ScZn2KS4 (P-3m1) by DFT (r2SCAN) -> crystallographic density D_x 3.34 g/cm³, ΔE vs. competing phases 17 meV/atom, cohesion energy 3.95 eV atom⁻¹
TlOCl (Pmmn) by vdW-DF3-opt2 -> crystallographic density D_x 6.66 g/cm³
NbLi3O4 (P63mc) by DFT (r2SCAN) -> crystallographic density D_x 3.32 g/cm³, ΔE vs. competing phases 20 meV/atom, cohesion energy 5.42 eV atom⁻¹
TlKCsAsS3 (P1) by r²SCAN+rVV10 -> crystallographic density D_x 4.32 g/cm³, ΔE vs. competing phases 32 meV/atom, cohesion energy 3.21 eV atom⁻¹
Nb4ErC5 (R-3m) by DFT (r2SCAN) -> crystallographic density D_x 8.37 g/cm³, ΔE vs. competing phases 6 meV/atom, electronic DOS g(E_F) 0.31 per eV per atom
SnICl (Pca21) by rev-vdW-DF2 -> crystallographic density D_x 4.85 g/cm³, ΔE vs. competing phases 23 meV/atom
TlBCl4 (I41/a) by DFT (r2SCAN) -> crystallographic density D_x 3.72 g/cm³, ΔE vs. competing phases 38 meV/atom, cohesion energy 3.38 eV atom⁻¹
Cs2CrSnCl6 (P4/mmm) by r²SCAN+rVV10 -> crystallographic density D_x 3.70 g/cm³, cohesion energy 3.44 eV atom⁻¹, electronic DOS g(E_F) 0.166 per eV per atom
GaScP2S6 (R3) by r²SCAN+rVV10 -> crystallographic density D_x 2.49 g/cm³, ΔE vs. competing phases 151 meV/atom, cohesion energy 4.02 eV atom⁻¹
antiperovskite SnCa3O by DFT (r2SCAN) -> crystallographic density D_x 3.79 g/cm³, ΔE vs. competing phases -60 meV/atom, cohesion energy 4.28 eV atom⁻¹
monazite-type BiAsO4 by DFT (r2SCAN) -> crystallographic density D_x 7.14 g/cm³, ΔE vs. competing phases -135 meV/atom, cohesion energy 4.18 eV atom⁻¹ [experiment: density 7.14 g/cm³ (monoclinic, 298 K)]
Fe2LiP2 (I4/mmm) by DFT-PBE -> crystallographic density D_x 4.70 g/cm³, ΔE vs. competing phases 30 meV/atom, cohesion energy 4.30 eV atom⁻¹, electronic DOS g(E_F) 0.76 per eV per atom
MgHfZr (Cmcm) by DFT (r2SCAN) -> crystallographic density D_x 7.31 g/cm³, ΔE vs. competing phases 121 meV/atom, cohesion energy 4.49 eV atom⁻¹, electronic DOS g(E_F) 0.97 per eV per atom
ZnLiGe (P4/nmm) by r²SCAN+rVV10 -> crystallographic density D_x 4.85 g/cm³, ΔE vs. competing phases 75 meV/atom, cohesion energy 2.65 eV atom⁻¹, electronic DOS g(E_F) 0.24 per eV per atom
YNaSi2 (Amm2) by DFT (r2SCAN) -> crystallographic density D_x 3.17 g/cm³, ΔE vs. competing phases 61 meV/atom, cohesion energy 4.07 eV atom⁻¹, electronic DOS g(E_F) 0.17 per eV per atom
TlLi6Po (R-3m) by DFT (r2SCAN) -> crystallographic density D_x 4.86 g/cm³, ΔE vs. competing phases 33 meV/atom, cohesion energy 2.20 eV atom⁻¹, electronic DOS g(E_F) 0.18 per eV per atom